Ti₃TaIn₂(110) surface in P4/mmm, 7.0 Å thick film; r2SCAN+SOC; work function φ: 4.41 eV
Si₅C in Cm, Sb on the Si site (site 5 of 10), doped with 3.33% antimony; r2SCAN; lattice constant a: 11.82 Å; b-axis lattice constant: 3.654 Å; unit-cell parameter c: 10.23 Å; mean dopant-site bond length (CN = 3): 2.370 Å; volume change per atom: 2.369 %
BaPd₄BiP₂ in P4/mmm, Sb on the Bi site, 1 out of 4; r2SCAN; energy of substitution: -0.44 eV
chalcopyrite ZnSiP2 in I-42d, Fe substituting for Si, 1 in 8; PBEsol; energy of substitution: 1.51 eV
Nb₂MoSi₂ in P4/mbm; PBEsol+SOC; D(E) averaged from about 0.4 eV below to about 0.4 eV above EF: 0.643 states/eV per atom
La2PdAl6, (10-10) film, about 10 Å thick (on the ordered crystal's own axes); optB88-vdW; work function φ: 2.82 eV
RhCo₄Ga₅(110) surface in P4/mmm, 8.2 Å thick film; PET-OMat-S (machine-learned potential); surface formation energy: 1.27 J/m²
HfZr₁₇Zn₃N₃ in P1; r2SCAN; lattice constant a: 7.687 Å; b-axis lattice constant: 7.739 Å; unit-cell parameter c: 8.893 Å
Pd4Zn2GaSn in P4/mmm; r2SCAN; D(E) averaged from about 0.4 eV below to about 0.4 eV above EF: 0.357 states/eV per atom
Rh2MoO6 in P42/mnm, (001) surface, 13.5 Å film; PBEsol; surface formation energy: 1.58 J/m²
ordered PbS₀.₂Te₀.₈ in C2/m; BEEF-vdW; computed min. direct gap: 0.779 eV
IrGe2 in Fm-3m; LDA; D(E) averaged from about 0.2 eV below to about 0.2 eV above EF: 0.403 states/eV per atom; Fermi velocity averaged over the Fermi surface: 7.294 10⁵ m/s
MoCr₈ in I4/mmm; r2SCAN; D(E) averaged from about 0.2 eV below to about 0.2 eV above EF: 0.612 states/eV per atom
In₂ZrI₆ in R3̄, 2D sheet, 3 layers thick; rVV10; IP: 5.70 eV
Sc₃CoIn₃Ge₂(101̄0) surface in P6̄2m, 18.2 Å thick film; HSE06; work function φ: 3.77 eV
LiCaGaN₂(010) surface in P2₁/c, 3.4 Å thick film; PBEsol; surface formation energy: 1.29 J/m²
Cr₃Co, (001)-oriented film, t_film ≈ 8 Å, surface ∥ parent {110}_cubic; r2SCAN (remark: doubtful); work function φ: 4.80 eV
W2Fe3P in P63/mmc, (10-10) surface, 4.1 Å film; HSE06; computed Eg: 0.00 eV
Ga₂GeS in I4̄2d; PBEsol; me*: 0.05 mₑ
β-PbO2 in P42/mnm, Sn substituting for Pb, 1 in 8; optB88-vdW; energy of substitution: -2.24 eV
Ti2Rh9Zn in P4/mmm, neutral Zn vacancy, 48-atom cell, from the pure elements; r2SCAN; ΔEf: 2.45 eV
Ga₃NAsSb(010) surface in Cm, 5.7 Å thick film; PBEsol; surface formation energy: 0.59 J/m²
AgNiO2 in C2/c, (001) surface, 7.4 Å film; HSE12; computed Eg: 1.55 eV
BeHgZn₂S₄ in R3m, Cu on the Zn site (site 2 of 2), 1 out of 8; r2SCAN; energy of substitution: 1.55 eV
CoCuAl₆ in Pmmm; r2SCAN+rVV10; D(E) averaged from about 0.4 eV below to about 0.4 eV above EF: 0.424 states/eV per atom
CaBi₂O₄ in R3̄m, 2D sheet, 1L nanosheet; rev-vdW-DF2; E_form: -1.81 eV per atom
SrRhZnIn(112̄0) surface in R3m, 8.8 Å thick film; r2SCAN; computed Eg: 0.00 eV
Ir₂HgO₆ in P3̄1m, neutral O self-interstitial, 27-atom cell, μi = μi(pure element); r2SCAN; ΔEf: 1.37 eV
Hf₂Zr₂Ni₃As₈ in P4̄m2; WC; D(E) averaged from about 0.4 eV below to about 0.4 eV above EF: 0.432 states/eV per atom
Ni₃Au₂In₂(0001) surface in R3̄m, 13.3 Å thick film; MACE-MPA-0 (machine-learned potential); surface formation energy: 1.03 J/m²
MnPdTe in R3m, Fe on the Mn site, 1 out of 8; rMS-RPBEl (remark: doubtful: it includes the strain energy of another functional's geometry); energy of substitution: 1.11 eV
Ba₅Al₆ in P6̄m2, Ca on the Ba site (16-fold site), 1 out of 15; r2SCAN; lattice constant a: 6.069 Å; unit-cell parameter c: 11.17 Å; mean dopant-site bond length (CN = 16): 3.929 Å; volume change per atom: -1.055 %